According to DFT-r2SCAN, the tetragonal TiSnO$_{4}$ (100) surface in #109 (terminated by O over TiSnO$_{2}$, from the bulk band edges) has an ionization energy of 7.68 eV.
According to DFT-HSE06, the triclinic AgTa$_{2}$F$_{12}$ (101) surface in #2 (terminated by 2 F over F, from the bulk band edges) has an ionization energy of 10.72 eV.
At the DFT-HSE06 level, the hexagonal K$_{3}$P (0001) surface in #194 (terminated by K over KP, from the bulk band edges) shows an ionization energy of 2.28 eV.
At the DFT-r2SCAN level, the tetragonal MgCuAs (101) surface in #129 (terminated by Mg over Cu, from the bulk band edges) shows an ionization energy of 2.82 eV.
According to DFT-HSE06, the (001) surface of LiBa3Ru2O9 in Cmcm (ending in BaO3 over Ru, from the bulk band edges) has an ionization energy of 5.24 eV.
According to r²SCAN+rVV10, the cubic MgCd$_{3}$Se$_{4}$ (210) surface in #215 (terminated by Cd (out of MgCd) over a half layer of Se, a half layer of Cd and 2 Se, from the bulk band edges) has an ionization energy of 5.90 eV.
At the DFT-r2SCAN level, the tetragonal Sr$_{2}$Cu$_{2}$CoO$_{2}$Se$_{2}$ (101) surface in #139 (terminated by CoO over Se, from the bulk band edges) shows an ionization energy of 4.72 eV.
According to r²SCAN+rVV10, the rock-salt SrTe (100) surface (terminated by SrTe over SrTe, from the bulk band edges) has an ionization energy of 4.73 eV.
According to r²SCAN+U, orthorhombic perovskite LaCrO3 (001) (2 O termination above O, from the bulk band edges) has an ionization energy of 5.26 eV.
According to DFT-HSE06, the orthorhombic LaYO$_{3}$ (010) surface in #74 (terminated by a half layer of LaO over O, from the bulk band edges) has an ionization energy of 4.16 eV.
According to DFT-r2SCAN, the trigonal MgZnO$_{2}$ (11-20) surface in #156 (terminated by MgZnO$_{2}$ over MgZnO$_{2}$, from the bulk band edges) has an ionization energy of 5.77 eV.
At the DFT-HSE06 level, the monoclinic LaBO$_{3}$ (11-1) surface (terminated by O over O and O, from the bulk band edges) shows an ionization energy of 7.05 eV.
According to r²SCAN+U, the orthorhombic BaCo(SeO$_{3}$)$_{2}$ (101) surface in #62 (terminated by Ba over 2 O, from the bulk band edges) has an ionization energy of 5.44 eV.
At the r²SCAN+rVV10 level, the tetragonal MgCdTe$_{2}$ (100) surface in #115 (terminated by a half layer of CdTe over MgTe, from the bulk band edges) shows an ionization energy of 5.92 eV.
According to DFT-r2SCAN, the trigonal Ca$_{9}$Sn$_{3}$O$_{2}$ (10-10) surface in #164 (terminated by 2 Ca over CaSnO, 2 Ca and CaSnO, from the bulk band edges) has an ionization energy of 3.34 eV.
According to DFT-HSE06, the triclinic Sr$_{2}$CrN$_{3}$ (010) surface in #2 (terminated by Sr over N, from the bulk band edges) (remark: The ionisation energy lies outside the usual range, so it may be wrong) has an ionization energy of 1.80 eV.
At the DFT-r2SCAN level, the orthorhombic Mg$_{5}$Se$_{4}$S (010) surface in #71 (terminated by Mg$_{5}$Se$_{4}$S over Mg$_{5}$Se$_{4}$S, from the bulk band edges) shows an ionization energy of 5.19 eV.
According to DFT-HSE06, the (0001) surface of BaZn2V2O8 in P-3 (ending in half a plane of Ba over 3 O, from the bulk band edges) has an ionization energy of 6.08 eV.
At the DFT-r2SCAN level, the monoclinic Na$_{3}$GaS$_{3}$ (100) surface in #14 (terminated by S over Na, from the bulk band edges) shows an ionization energy of 5.43 eV.
At the r²SCAN+rVV10 level, the monoclinic CsAg$_{3}$Se$_{2}$ (010) surface in #12 (terminated by CsAg$_{3}$Se$_{2}$ over CsAg$_{3}$Se$_{2}$, from the bulk band edges) shows an ionization energy of 4.37 eV.
According to DFT-HSE06, the y-Y$_{2}$Si$_{2}$O$_{7}$ (010) surface (terminated by a half layer of Y over 2 O, from the bulk band edges) has an ionization energy of 6.21 eV.
At the DFT-HSE06 level, the orthorhombic ScSbTe$_{3}$ (102) surface in #62 (terminated by Te over SbTe (out of SbTe$_{3}$), Te, Sb, Te, Sc, Sc, Te, Sb, 3 Te (out of SbTe$_{3}$) and Sc, from the bulk band edges) shows an ionization energy of 4.86 eV.
At the DFT-HSE06 level, the (001) facet of wollastonite (CaSiO$_{3}$) in #2 (terminated by O over Ca and SiO, from the bulk band edges) shows an ionization energy of 7.30 eV.
According to DFT-r2SCAN, the tetragonal AgBS$_{2}$ (110) surface in #122 (terminated by S over AgB, from the bulk band edges) has an ionization energy of 5.69 eV.